LAK on r2SCAN geometries gives a Ga atom (bonded to 4 O at 1.85 to 1.91 Å) in amorphous InGaZnO4 of low density (5.24 g/cm³) (defect-free, quenched sample 5) (remark: such values missed their lab check; a learned potential made the glass) a ⁷¹Ga quadrupole coupling C_Q (eQV_zz/h) of 13.0 MHz.
rev-vdW-DF2//r2SCAN+rVV10 predicts that the etch step (*O)3Si(OH) + HCl(g) + H2O(g) → (*O)3SiCl + H2O(g) + H2O(g) (HCl replacing OH, with H2O as the proton's relay) on a-SiO2 with 4.1 OH/nm² (reactant-state bonds at one Si centre: r(Si–O) = 1.59/1.61/1.64/1.65 Å, cell area = 1.45 nm²) (remark: not checked against measurements; one patch of a glass that a learned potential made; one site of one small amorphous model; the surface is metastable, as it has a lower form) has an energy of reaction between the separated reactants and the separated products of 0.50 eV, a reaction energy from the separated reactants to the separated products, at the best site found of 0.39 eV, a reaction energy before product desorption, relative to the separated reactants of -0.16 eV and an E_des,total (both gaseous products) of 0.67 eV.
transition-state theory on ωB97M-V//r2SCAN+rVV10 predicts that the reaction O-H* + AlMe3 → O-AlMe2* + CH4 (AlMe3 = trimethylaluminium) on a-HfO2 (6.7 OH/nm²) (1.19 nm² periodic slab, gas held at 10 Pa) (remark: r2SCAN+rVV10 missed its lab check on sticking probabilities; one patch of a glass that a learned potential made) has an Arrhenius activation energy of the surface reaction starting from the adsorbed state at 250 °C of 0.52 eV, a log10 of the first-order rate constant for reaction of the adsorbed species, in s⁻¹, at 250 °C of 8.1, a base-10 logarithm of the reverse rate coefficient in s⁻¹ at 250 °C of -8.9 and a lg of the reactive collision probability at the surface at 250 °C of 0.0.